Calculated properties

## In-Ga-Zn oxide (amorphous, 2:1:1 metal atomic ratio), In atom (bonded to 6 O; 3.56 Å from the defect) at an O vacancy holding one H (charge -1; as H on metal; the missing O was bonded to 3 In and 1 Zn; nearest metals Zn at 1.8 Å, In at 2.2 Å, In at 2.7 Å, In at 2.8 Å and In at 3.4 Å)
LAK on r²SCAN geometries results
remark: such values missed their lab check, which had only other elements; a learned potential made the glass; it may ionize in a larger cell; metals trap two of the electrons, and in HSE06 such forms are almost never as stable as charge +1
QCC C_Q for In-115: -188 MHz

## InGaZnO₄ in the amorphous phase, In atom (bonded to 6 O; to 5 O without the defect; 3.02 Å from the defect) at interstitial H (charge -1; as a hydroxyl; nearest metals In at 2.6 Å, Zn at 2.6 Å, Ga at 2.7 Å, Ga at 2.8 Å and In at 3.0 Å)
LAK on r²SCAN geometries results
remark: such values missed their lab check, which had only other elements; a learned potential made the glass; metals trap two of the electrons, and in HSE06 such forms are almost never as stable as charge +1; includes a lasting rearrangement of the glass
QCC C_Q for In-115: -318 MHz

## In-Ga-Zn oxide (amorphous, 4:2:3 metal atomic ratio), In atom (bonded to 5 O at 2.10 to 2.27 Å), quenched structure 1, no defects
r²SCAN results
remark: such values missed their lab check, which had only other elements; a learned potential made the glass
QCC C_Q for In-115: -155 MHz
quadrupolar asymmetry parameter ηQ: 0.32

## amorphous In-Zn-O with In:Zn = 1:3, In atom (bonded to 5 O at 2.07 to 2.18 Å), quenched structure 4, no defects
LAK on r²SCAN geometries results
remark: such values missed their lab check, which had only other elements; a learned potential made the glass
QCC C_Q for In-115: 282 MHz

## amorphous In-Ga oxide (In:Ga = 1:1), In atom (bonded to 5 O; 2.07 Å from the defect) at an O vacancy (charge +2; the missing O was bonded to 1 In and 2 Ga; nearest metals Ga at 1.7 Å, Ga at 1.8 Å, In at 2.1 Å, Ga at 3.0 Å and Ga at 3.2 Å)
HSE06 on r²SCAN geometries results
remark: such values missed their lab check, which had only other elements; a learned potential made the glass
QCC C_Q for In-115: -312 MHz

## In-Ga-Zn oxide (amorphous, 10:1:1 metal atomic ratio), In atom (bonded to 6 O at 2.09 to 2.26 Å), quenched structure 3, no defects
r²SCAN with semicore states results
remark: such values missed their lab check, which had only other elements; a learned potential made the glass
QCC C_Q for In-115: 164 MHz

## In-Ga-Zn oxide (amorphous, 5:1:6 metal atomic ratio), In atom (bonded to 6 O; to 5 O without the defect; 3.76 Å from the defect) at an O vacancy (charge 0; the missing O was bonded to 1 In, 1 Ga and 1 Zn; nearest metals Ga at 1.5 Å, Zn at 1.7 Å, In at 2.4 Å, Zn at 3.2 Å and In at 3.7 Å)
LAK on r²SCAN geometries results
remark: such values missed their lab check, which had only other elements; a learned potential made the glass
QCC C_Q for In-115: 304 MHz

## In-Ga-Zn oxide (amorphous, 3:1:1 metal atomic ratio), In atom (bonded to 6 O; 3.33 Å from the defect) at an O vacancy holding one H (charge -1; as H on metal; the missing O was bonded to 3 In; nearest metals In at 1.8 Å, In at 1.9 Å, In at 2.1 Å, Ga at 3.5 Å and In at 3.7 Å)
r²SCAN results
remark: such values missed their lab check, which had only other elements; a learned potential made the glass; it may ionize in a larger cell; metals trap two of the electrons, and in HSE06 such forms are almost never as stable as charge +1
QCC C_Q for In-115: -319 MHz
quadrupolar asymmetry parameter ηQ: 0.46

## In₂O₃ in the amorphous phase, In atom (bonded to 5 O at 2.04 to 2.35 Å), quenched structure 1, no defects
LAK on r²SCAN geometries results
remark: such values missed their lab check, which had only other elements; a learned potential made the glass
QCC C_Q for In-115: 302 MHz

## In-Ga-Zn oxide (amorphous, 4:1:1 metal atomic ratio), In atom (bonded to 6 O at 2.10 to 2.40 Å), quenched structure 3, no defects
HSE06 on r²SCAN geometries results
remark: such values missed their lab check, which had only other elements; a learned potential made the glass
QCC C_Q for In-115: 164 MHz

## amorphous In-Zn oxide (In:Zn = 1:2), In atom (bonded to 6 O; 2.78 Å from the defect) at interstitial H (charge -1; as a hydroxyl; nearest metals Zn at 2.4 Å, In at 2.4 Å, In at 2.8 Å, Zn at 3.0 Å and In at 3.0 Å)
r²SCAN results
remark: such values missed their lab check, which had only other elements; a learned potential made the glass; it may ionize in a larger cell; metals trap two of the electrons, and in HSE06 such forms are almost never as stable as charge +1
QCC C_Q for In-115: -147 MHz
quadrupolar asymmetry parameter ηQ: 0.47

## In-Ga-Zn oxide (amorphous, 1:2:1 metal atomic ratio), In atom (neighbours O at 2.04, 2.13, 2.25 and 2.40 Å; H at 1.78 Å; nearest metal Ga at 3.05 Å; 1.78 Å from the defect) at interstitial H (charge -1; as H on metal; nearest metals In at 1.8 Å, In at 2.6 Å, In at 3.2 Å, In at 3.4 Å and Ga at 3.4 Å)
r²SCAN results
remark: such values missed their lab check, which had only other elements; a learned potential made the glass; usually not the lowest form at this charge
QCC C_Q for In-115: -323 MHz
quadrupolar asymmetry parameter ηQ: 0.49